{"compound": "RuNi4Al5", "space_group": "P4/m", "method": "SCAN+rVV10", "mean density of states in a window of roughly ±0.2 eV centred on E_F [states/eV per atom]": 0.447}
{"compound": "(110) Au2V3 surface", "space_group": "I4/mmm", "system": "d_slab = 6.5 Å", "method": "r2SCAN", "mean density of states in a window of roughly ±0.2 eV centred on E_F [states/eV per atom]": 0.699}
{"compound": "(001) VMn2S4 surface", "space_group": "C2/m", "system": "d_slab = 10.4 Å", "method": "vdW-DF-cx", "mean density of states in a window of roughly ±0.2 eV centred on E_F [states/eV per atom]": 0.687, "degree of spin polarisation around E_F [%]": 35.35, "largest local spin magnetic moment μ_spin [μB]": 4.149}
{"compound": "Sn6Au2Pd", "system": "(100)-oriented film, approximately 10 Å thick, indexed in the ordered unit cell, with Pb on the outermost Sn sites", "method": "TASK", "remark": "doubtful", "mean density of states in a window of roughly ±0.2 eV centred on E_F [states/eV per atom]": 0.431}
{"compound": "(10-10) Ru3Sc3Ge2Si surface", "space_group": "P-62m", "system": "d_slab = 6.0 Å", "method": "WC", "mean density of states in a window of roughly ±0.2 eV centred on E_F [states/eV per atom]": 0.788}
{"compound": "(100) Ni2Pt4Fe3 surface", "space_group": "C2/m", "system": "d_slab = 15.7 Å", "method": "HSE06", "mean density of states in a window of roughly ±0.2 eV centred on E_F [states/eV per atom]": 0.320, "degree of spin polarisation around E_F [%]": -35.45}
{"compound": "(101) W4VSi3 surface", "space_group": "I4/mcm", "system": "d_slab = 8.6 Å", "method": "HSE06", "mean density of states in a window of roughly ±0.2 eV centred on E_F [states/eV per atom]": 0.472}
{"compound": "IrGe", "space_group": "Pnma", "system": "(100) surface, 11.1 Å film", "method": "LDA", "remark": "doubtful", "mean density of states in a window of roughly ±0.2 eV centred on E_F [states/eV per atom]": 0.545}
{"compound": "Ti4Co3Pd", "space_group": "R-3m", "system": "(11-20) surface, 8.5 Å film", "method": "PBEsol", "mean density of states in a window of roughly ±0.2 eV centred on E_F [states/eV per atom]": 1.054, "degree of spin polarisation around E_F [%]": 0.60}
{"compound": "PuOI", "space_group": "P4/nmm", "system": "sheet, 1 layer", "method": "LDA", "remark": "doubtful", "mean density of states in a window of roughly ±0.2 eV centred on E_F [states/eV per atom]": 2.078, "degree of spin polarisation around E_F [%]": 100}
{"compound": "VMoSeTe3", "space_group": "C2/m", "system": "2D sheet, number of layers: 4", "method": "rev-vdW-DF2", "mean density of states in a window of roughly ±0.2 eV centred on E_F [states/eV per atom]": 0.691}
{"compound": "NiCu2Al", "space_group": "R3m", "system": "(11-20) surface, 7.9 Å film", "method": "r2SCAN", "mean density of states in a window of roughly ±0.2 eV centred on E_F [states/eV per atom]": 0.484}
{"compound": "Al2Mo2Ti", "system": "(100)-oriented film, approximately 10 Å thick, indexed in the ordered unit cell, with Ge on the outermost Al sites", "method": "HSE06", "mean density of states in a window of roughly ±0.2 eV centred on E_F [states/eV per atom]": 0.466}
{"compound": "(100) Ga2HfY2 surface", "space_group": "P4/mbm", "system": "d_slab = 18.2 Å", "method": "LDA", "mean density of states in a window of roughly ±0.2 eV centred on E_F [states/eV per atom]": 1.105}
{"compound": "Ag2Al", "space_group": "C2/m", "method": "r2SCAN+rVV10", "mean density of states in a window of roughly ±0.2 eV centred on E_F [states/eV per atom]": 0.265}
{"compound": "PtRu", "space_group": "R-3m", "method": "PBEsol", "mean density of states in a window of roughly ±0.2 eV centred on E_F [states/eV per atom]": 0.959, "average Fermi velocity [10⁵ m/s]": 5.294}
{"compound": "(010) SnIrTe4 surface", "space_group": "C2/m", "system": "d_slab = 8.2 Å", "method": "LDA", "mean density of states in a window of roughly ±0.2 eV centred on E_F [states/eV per atom]": 0.580}
{"compound": "ThCr2Si2-type Ir2GdSi2", "method": "PBEsol", "remark": "not the ground state", "mean density of states in a window of roughly ±0.2 eV centred on E_F [states/eV per atom]": 0.362, "degree of spin polarisation around E_F [%]": -1.40, "largest local spin magnetic moment μ_spin [μB]": 6.984}
{"compound": "AlHf6N", "space_group": "R-3", "method": "mBEEF", "mean density of states in a window of roughly ±0.2 eV centred on E_F [states/eV per atom]": 0.776}
{"compound": "(10-11) Al6CuLa2Si4 surface", "space_group": "R-3m", "system": "d_slab = 10.8 Å", "method": "HSEsol", "mean density of states in a window of roughly ±0.2 eV centred on E_F [states/eV per atom]": 0.264}
{"compound": "(110) MoNbGe4 surface", "space_group": "C2/m", "system": "d_slab = 9.3 Å", "method": "rev-vdW-DF2", "mean density of states in a window of roughly ±0.2 eV centred on E_F [states/eV per atom]": 0.598}
{"compound": "(001) NiVGe surface", "space_group": "Pnma", "system": "d_slab = 7.0 Å", "method": "PBEsol", "mean density of states in a window of roughly ±0.2 eV centred on E_F [states/eV per atom]": 1.081}
{"compound": "RhIr2", "space_group": "Immm", "method": "PBEsol", "mean density of states in a window of roughly ±0.2 eV centred on E_F [states/eV per atom]": 0.963, "average Fermi velocity [10⁵ m/s]": 5.644}
{"compound": "Sn2VS6", "space_group": "R-3", "system": "2D sheet, 1L nanosheet", "method": "HSE06+D3(BJ)", "mean density of states in a window of roughly ±0.2 eV centred on E_F [states/eV per atom]": 0.249}
{"compound": "(101) SnV2 surface", "space_group": "I4/mmm", "system": "d_slab = 12.1 Å", "method": "HSE06", "mean density of states in a window of roughly ±0.2 eV centred on E_F [states/eV per atom]": 0.617}
{"compound": "Bi2AuSm", "space_group": "P4/nmm", "method": "PBEsol", "mean density of states in a window of roughly ±0.2 eV centred on E_F [states/eV per atom]": 2.471, "degree of spin polarisation around E_F [%]": 77.65, "largest local spin magnetic moment μ_spin [μB]": 5.425}
{"compound": "(001) AgSr2 surface", "space_group": "C2/m", "system": "d_slab = 7.5 Å", "method": "PBEsol", "mean density of states in a window of roughly ±0.2 eV centred on E_F [states/eV per atom]": 0.960}
{"compound": "Al2NiTa", "space_group": "P4/mmm", "method": "PBEsol", "mean density of states in a window of roughly ±0.2 eV centred on E_F [states/eV per atom]": 0.455, "average Fermi velocity [10⁵ m/s]": 4.357, "Hill-averaged shear modulus G_H [GPa]": 86.80, "Young's modulus E in the Hill approximation [GPa]": 222.6, "elastic stiffness constant C11 [GPa]": 298.9, "elastic stiffness constant C12 [GPa]": 92.52}
{"compound": "(010) Mo3W2Ta3 surface", "space_group": "Immm", "system": "d_slab = 9.0 Å", "method": "PBEsol", "remark": "doubtful", "mean density of states in a window of roughly ±0.2 eV centred on E_F [states/eV per atom]": 0.619}
{"compound": "HgSnBi2", "system": "(11-20) film, about 9 Å thick ({110} on the underlying cubic axes), with Mg for the outermost Hg", "method": "AM05", "remark": "doubtful", "mean density of states in a window of roughly ±0.2 eV centred on E_F [states/eV per atom]": 0.551}
{"compound": "Zr6PdSe2", "system": "(10-10) film, about 13 Å thick (on the ordered crystal's own axes), with Hf for the outermost Zr", "method": "r2SCAN", "mean density of states in a window of roughly ±0.2 eV centred on E_F [states/eV per atom]": 0.839}
{"compound": "TaNb2VN4", "space_group": "P-6m2", "method": "PBEsol", "mean density of states in a window of roughly ±0.2 eV centred on E_F [states/eV per atom]": 0.150, "Hill-averaged shear modulus G_H [GPa]": 236.0, "Young's modulus E in the Hill approximation [GPa]": 576.0, "elastic stiffness constant C11 [GPa]": 617.9, "elastic stiffness constant C12 [GPa]": 213.2, "elastic stiffness constant C13 [GPa]": 151.0}